When an O atom (bonded to 1 In, 1 Ga and 1 Zn; 3.08 Å from the defect) at an O vacancy holding one H (charge +1; as H on metal; the missing O was bonded to 2 Ga and 1 Zn; nearest metals Ga at 1.8 Å, Ga at 1.9 Å, Zn at 2.6 Å, Zn at 3.0 Å and Zn at 3.2 Å) in low-density amorphous InGaZnO4 (5.24 g/cm³) is calculated with HSE06 on r²SCAN geometries (remark: such values missed their lab check; a learned potential made the glass), the C_Q(¹⁷O) is 5.58 MHz.